DFT results

Calculations on the Pb(Al) defect in α-Al2O3 (charge -1, atom: Al with 6 O at 1.90 to 1.92 Å, 3.0 Å from the defect) with r2SCAN meta-GGA yield a Bader charge of Al (ground state) of 2.51 e and a change in the Bader charge of Al (from the perfect crystal) of 0.00 e.
Calculations on a nearest-neighbor Mg(Zn)–Al(Zn) pair in wurtzite ZnO (charge +1, atom: Al with 4 O at 1.79 Å, part of the defect) with r2SCAN meta-GGA yield a Bader charge of Al (ground state) of 2.48 e.
With r2SCAN meta-GGA, we obtain for an added Al atom (bonded to 5 O at 1.85 to 1.95 Å; 2.3 Å into the amorphous HfO2 from the electrode's outer plane) at Al on N's site (2.3 Å into the amorphous HfO2 from the electrode's outer plane) in a stack of HfO2/SiO2 (both amorphous) between (001)-oriented TiN electrodes with O added at an areal density of 1.7 nm⁻² (remark: one small model of the interface; includes a wider rearrangement of the stack; atoms move off their sites) a Bader charge of Al (ground state) of 2.50 e and a gain of electrons on the atom with a core hole (in the bands within about 1 eV of the Fermi level) of 0.11.
With r2SCAN meta-GGA, we obtain for an Al atom (bonded to 5 O at 1.78 to 2.09 Å; 2.1 Å from the defect's centre; 3.8 Å into the amorphous Al2O3 from the electrode's outer plane) at interstitial H (2.5 Å into the amorphous Al2O3 from the electrode's outer plane) in a stack of TiN(001)/a-Al2O3/TiN(001) MIM structure with 5.2 added oxygen atoms per nm² (remark: one small model of the interface; the stack has a lower, rebuilt form) a Bader charge of Al (ground state) of 2.60 e and a gain of electrons on the atom with a core hole (in the bands within about 1 eV of the Fermi level) of 0.00.